First-principles data

crystal, system, functional, remark, proportion of Fe 4s character in the extra electron's orbital in the optimised anion structure [%], proportion of C 2p character in the extra electron's orbital in the optimised anion structure [%], contribution from outside the free atoms' occupied shells to the extra electron's orbital in the optimised anion [%], RMS radius of the excess-electron orbital in the relaxed anion [Å]
gaseous Fe(cod), "name: (1,5-cyclooctadiene)iron", ωB97M-V//ωB97X-D3(BJ), a ground state's spin is unsure; spin-contaminated; more diffuse functions might bind the anion more, 48, 5, 43, 3.0